With r2SCAN+rVV10 with HSE06 band edges, we obtain for P21/c La2Si2O7(011) on I4mm BaSrTi2O6(100) [perovskite (110)] a VBO (La2Si2O7 − BaSrTi2O6) of -0.350 eV and a CBO (La2Si2O7 − BaSrTi2O6) of 3.29 eV. With r2SCAN+rVV10, we obtain for Ti3N2 (Immm) a ρ of 5.06 g/cm3, an energy above the convex hull of competing phases of 5 meV per atom, a cohesive energy (E_coh) of 6.60 eV atom⁻¹ and a density of states at the Fermi energy of 0.46 per eV per atom. With r²SCAN, we obtain for Ta3W (Immm) a volume per atom of 17.4 Å^3/atom. With r2SCAN+rVV10 with HSE06 band edges, we obtain for a bilayer with BiOI on top of phosphorene (remark: this method failed a lab check: barrier for holes) a VBO (phosphorene − BiOI) of 1.40 eV. With a dielectric-dependent hybrid + spin-orbit coupling, we obtain for the CaxPb1−xHfO3 (x = 0.5)–CaSnO3 heterointerface on a (001) TbScO3 substrate (remark: this method failed a lab check: barrier for electrons) a CBO (CaSnO3 − Ca0.5Pb0.5HfO3) of -1.05 eV. Calculations on the LiZnP(110)/ZnSe(110) interface with r2SCAN+rVV10 with HSE06 band edges yield a VBO (LiZnP − ZnSe) of 0.904 eV and a CBO (LiZnP − ZnSe) of 0.414 eV. With r²SCAN, we obtain for Ge2Si2O7 (C2/c, No. 15) a shear modulus of 22 GPa and an elastic modulus of 52 GPa. With r²SCAN, we obtain for Ta2FeCoSb2 (P-4m2, No. 115) (remark: the magnetic order is undecided) a maximum atomic magnetic moment μ_max of 0.42 Bohr magnetons, a magnetic polarization J of 0.06 T, an absolute value of the spin polarization at EF of 17 % and a FM stabilisation energy against the most favourable competing order of 3 meV per magnetic atom.